[r2SCAN] initially bare W(110), then modified (added F: 4.7 per nm²), recoil ejection of F from the surface, kick along the outward normal to the F atom, which has 2 F-W bonds to the surface and is outermost, 0.85 nm² cell at 0 K: mean length of its F-W bonds to the surface (before the kick) = 2.12 Å, Bader charge of the kicked F (before the kick) = -0.68 e, mean Bader charge of the W bonded to it (before the kick) = 0.29 e